[PBE] L10 FePt (space group P4/mmm), +1.6% biaxial strain in the (001) plane: unit-cell edge length a = 2.767 angstrom, c lattice constant = 3.709 angstrom, volumetric mass density = 14.67 g/cm³, average nearest-neighbour interatomic distance = 2.696 angstrom, shortest Fe nearest-neighbour distance = 2.696 angstrom, longest Fe–neighbour distance in the first coordination sphere = 2.767 angstrom [experimental value: unstrained FePt (CuAu type (L1_0), P4/mmm): a = 2.719, c = 3.722 Å (primitive tetragonal cell, c/a = 1.369); unstrained FePt (tetraferroplatinum, tetragonal, P4/mmm): density 15.16 g/cm³]
[LDA] Ta3Ti2C5 (space group I4/mmm, No. 139): density of states N(E) averaged over approximately EF ± 0.2 eV = 0.316 states/eV per atom
[optB86b-vdW] PtSSe (space group P3m1, No. 156): average volume per atom = 20.5 Å³ per atom
[WC] AuCuIn8 (space group C222, No. 21) (remark: doubtful: the k-mesh, or the interpolation on it, may be too coarse): density of states N(E) averaged over approximately EF ± 0.2 eV = 0.386 states/eV per atom
[PBEsol] HfSnO4 (space group P21/m), +0.5% biaxial strain in the (010) plane: unit-cell edge length a = 5.464 angstrom, unit-cell parameter b = 3.432 angstrom, c lattice constant = 7.566 angstrom, volumetric mass density = 8.620 g/cm³, average nearest-neighbour interatomic distance = 2.038 angstrom, shortest Hf nearest-neighbour distance = 2.011 angstrom
[LDA] NiAg (space group P-6m2, No. 187) (remark: without LO-TO splitting): highest-frequency Γ mode without LO–TO splitting = 255 cm-1
[PBEsol] ordered Sn0.5Si0.5O2 (space group Cmmm, No. 65), +1.5% biaxial strain parallel to (010) (remark: without LO-TO splitting): highest-frequency Γ mode without LO–TO splitting = 799 cm-1
[PBE] copper indium diselenide (space group P3m1, No. 156): unit-cell edge length a = 4.147 angstrom, c lattice constant = 6.845 angstrom, volumetric mass density = 5.479 g/cm³, average nearest-neighbour interatomic distance = 2.504 angstrom [experimental value: CuInSe2 (chalcopyrite, I-42d): density 5.77 g/cm³]